Simulation summary

compound; symmetry; theory; remark; energy of mixing from BaPdZnGa and BaPdZnSi in the R3m structure [meV/atom]
Ba3Pd3Zn3Ga2Si; Cm; hybrid DFT (HSE06); doubtful; 4.177